First-principles data

formula & case & functional & remark & result \\
\hline
reconstructed hydroxylated tetragonal SrTiO3(001), SrO-terminated, with OH bridging two Sr and lattice OH, after replacing 6.6 OH per nm² by Br & periodic surface cell, 1.21 nm² in area & r2SCAN+rVV10 & a rebuilt layer, which a real surface needn't reach & mean Bader charge before the modification (surface Ti bonded to 1 Br of the added atoms) 2.33 e; mean Bader charge after the modification (surface Ti bonded to 1 Br of the added atoms) 2.27 e; mean length of the intact back bonds to O before the modification (surface Ti bonded to 1 Br of the added atoms) 1.930 Å; mean length of the intact back bonds to O after the modification (surface Ti bonded to 1 Br of the added atoms) 1.931 Å \\
hexagonal La2O3(0001), originally bare, with an adsorbed HCl density of 7.5 nm⁻² & periodic surface cell, 1.20 nm² in area & r2SCAN+rVV10 & a rebuilt layer, which a real surface needn't reach & mean Bader charge before the modification (lifted surface La bonded to 4 Cl of the added atoms) 2.09 e; mean Bader charge after the modification (lifted surface La bonded to 4 Cl of the added atoms) 2.12 e; mean length of the intact back bonds to O before the modification (lifted surface La bonded to 4 Cl of the added atoms) 2.597 Å; mean length of the intact back bonds to O after the modification (lifted surface La bonded to 4 Cl of the added atoms) 2.352 Å \\
hydroxylated monoclinic ZrO2 (001) surface with 7.5 bridging OH/nm², after uptake of 7.5 HCl/nm² & periodic surface cell, 1.07 nm² in area & r2SCAN+rVV10 & a rebuilt layer, which a real surface needn't reach & mean Bader charge before the modification (surface O bonded to 1 H of the added atoms) -1.25 e; mean Bader charge after the modification (surface O bonded to 1 H of the added atoms) -1.30 e; mean length of the intact back bonds to Zr before the modification (surface O bonded to 1 H of the added atoms) 1.991 Å; mean length of the intact back bonds to Zr after the modification (surface O bonded to 1 H of the added atoms) 2.110 Å \\
initially clean Nb(110) after adsorption of 9.8 F atoms per nm² & periodic surface cell, 0.92 nm² in area & r2SCAN+rVV10 & - & mean Bader charge before the modification (surface Nb bonded to 2 F of the added atoms) -0.10 e; mean Bader charge after the modification (surface Nb bonded to 2 F of the added atoms) 0.43 e; mean length of the intact back bonds to Nb before the modification (surface Nb bonded to 2 F of the added atoms) 2.827 Å; mean length of the intact back bonds to Nb after the modification (surface Nb bonded to 2 F of the added atoms) 2.844 Å \\
GaN(0001) with a mixed termination of 75% Ga–NH2 and 25% Ga–NH3, after Cl replaces 1.0 × 10¹⁴ NH2 per cm² & periodic surface cell, 1.05 nm² in area & r2SCAN+rVV10 & the polar slab has an unscreened field & mean Bader charge before the modification (surface Ga bonded to 1 Cl of the added atoms) 1.69 e; mean Bader charge after the modification (surface Ga bonded to 1 Cl of the added atoms) 1.65 e; mean length of the intact back bonds to N before the modification (surface Ga bonded to 1 Cl of the added atoms) 1.948 Å; mean length of the intact back bonds to N after the modification (surface Ga bonded to 1 Cl of the added atoms) 1.919 Å \\
initially clean Rh(100) after adsorption of 20.9 Cl atoms per nm² & periodic surface cell, 1.15 nm² in area & r2SCAN+rVV10 & a rebuilt layer, which a real surface needn't reach; its electronic state is in doubt; r2SCAN+rVV10's magnetism here may be an artefact & mean Bader charge before the modification (surface Rh bonded to 2 Cl of the added atoms) -0.04 e; mean Bader charge after the modification (surface Rh bonded to 2 Cl of the added atoms) 0.24 e; mean length of the intact back bonds to Rh before the modification (surface Rh bonded to 2 Cl of the added atoms) 2.641 Å; mean length of the intact back bonds to Rh after the modification (surface Rh bonded to 2 Cl of the added atoms) 2.630 Å \\
initially clean Ru(10-10) after adsorption of 17.4 Cl atoms per nm² & periodic surface cell, 0.92 nm² in area & r2SCAN+rVV10 & a rebuilt layer, which a real surface needn't reach; its electronic state is in doubt; r2SCAN+rVV10's magnetism here may be an artefact & mean Bader charge before the modification (lifted surface Ru bonded to 5 Cl of the added atoms) -0.04 e; mean Bader charge after the modification (lifted surface Ru bonded to 5 Cl of the added atoms) 1.43 e \\